Calculated properties

At the r2SCAN meta-GGA level, alpha-Gd2S3 shows a rigidity modulus of 43 GPa and an elastic modulus (E) of 110 GPa. At the r2SCAN meta-GGA level, cubic CsPbF3 shows a rigidity modulus of 18 GPa and an elastic modulus (E) of 48 GPa. According to r2SCAN meta-GGA, PdInSn (R-3m) (non-spin-polarized) has a rigidity modulus of 26 GPa and an elastic modulus (E) of 72 GPa. At the r2SCAN+U level, FeCrO3 (R-3) shows a rigidity modulus of 103 GPa and an elastic modulus (E) of 267 GPa. At the r2SCAN meta-GGA level, ScMoOs2B2 (P-62m) shows a rigidity modulus of 188.5 GPa and an elastic modulus (E) of 465 GPa. According to r2SCAN meta-GGA, Sc3Ni4Si4 (Immm) has a rigidity modulus of 101.7 GPa and an elastic modulus (E) of 249 GPa. According to r2SCAN meta-GGA, Ti3Mn2 (I4/mmm) has a rigidity modulus of 38 GPa and an elastic modulus (E) of 102 GPa. According to r2SCAN+rVV10, U2O3Cl4 (C2/m) has a rigidity modulus of 14 GPa and an elastic modulus (E) of 35 GPa. According to r2SCAN+rVV10, K2NiHgH6 (Fm-3m) has a rigidity modulus of 17 GPa and an elastic modulus (E) of 42 GPa. At the r2SCAN meta-GGA level, LiIr3 (P63/mmc) shows a rigidity modulus of 117 GPa and an elastic modulus (E) of 296 GPa. According to DFT (PBE), CeB2S (P4/mmm) has a rigidity modulus of 41 GPa and an elastic modulus (E) of 103 GPa. According to DFT (PBE), Zr3B4S (P-6m2) has a rigidity modulus of 175.3 GPa and an elastic modulus (E) of 409 GPa. At the r2SCAN meta-GGA level, Heusler Ni2NbGa (Fm-3m) shows a rigidity modulus of 49 GPa and an elastic modulus (E) of 136 GPa. According to r2SCAN meta-GGA, NaNi2As2 (I4/mmm) has a rigidity modulus of 33 GPa and an elastic modulus (E) of 86 GPa. At the r2SCAN meta-GGA level, TiFe2P2 (I4/mmm) shows a rigidity modulus of 112 GPa and an elastic modulus (E) of 287 GPa. At the r2SCAN meta-GGA level, Au2InGa2 (P6_3/mmc) shows a rigidity modulus of 23 GPa and an elastic modulus (E) of 64 GPa. According to r2SCAN meta-GGA, ThGeS (I4/mmm) has a rigidity modulus of 62 GPa and an elastic modulus (E) of 156 GPa. At the DFT (PBE) level, TmMgPt2 (Fm-3m) shows a rigidity modulus of 27.1 GPa and an elastic modulus (E) of 75 GPa. At the DFT (PBE) level, Hf2Ga (I4/mcm) shows a rigidity modulus of 61 GPa and an elastic modulus (E) of 156 GPa. At the r2SCAN meta-GGA level, Sc3Rh5In2 (R-3m) shows a rigidity modulus of 76 GPa and an elastic modulus (E) of 196 GPa. According to r2SCAN meta-GGA, Mg3Ti4V2N9 (I4_1/a) has a rigidity modulus of 184 GPa and an elastic modulus (E) of 436 GPa. According to r2SCAN+rVV10, MgPo (F-43m) has a rigidity modulus of 11 GPa and an elastic modulus (E) of 30 GPa. According to r2SCAN meta-GGA, Li2YbSn (Fm-3m) has a rigidity modulus of 32.1 GPa and an elastic modulus (E) of 76 GPa. At the r2SCAN meta-GGA level, NbWC (R3m) shows a rigidity modulus of 70 GPa and an elastic modulus (E) of 194 GPa. At the r2SCAN+rVV10 level, Au2HfCl4F2 (Fmmm) shows a rigidity modulus of 17 GPa and an elastic modulus (E) of 42 GPa. According to r2SCAN meta-GGA, Pd6Cu2B (P-3m1) has a rigidity modulus of 35 GPa and an elastic modulus (E) of 98 GPa. At the r2SCAN+rVV10 level, Re2SiAs2 (P-4c2) shows a rigidity modulus of 100 GPa and an elastic modulus (E) of 261 GPa. According to r2SCAN meta-GGA, EuNi2As2 (I4/mmm) has a rigidity modulus of 43 GPa and an elastic modulus (E) of 111 GPa. According to r2SCAN meta-GGA, Li2Mo2O7 (C2) has a rigidity modulus of 7 GPa and an elastic modulus (E) of 17 GPa. According to r2SCAN+U, Fe2(SO4)3 (R-3) has a rigidity modulus of 36 GPa and an elastic modulus (E) of 87 GPa. At the DFT (PBE) level, Ti3Ta2Al12Si3 (I-4m2) (no spin) shows a rigidity modulus of 93 GPa and an elastic modulus (E) of 222 GPa. According to r2SCAN+rVV10, NaTl2InF6 (Fm-3m) has a rigidity modulus of 25 GPa and an elastic modulus (E) of 65 GPa.